Simulation summary

PET-OMat-S+D3(BJ) (machine-learned potential) gives Ca$_{2}$VI$_{6}$ (P-31m, trigonal) a compression modulus of 15 GPa.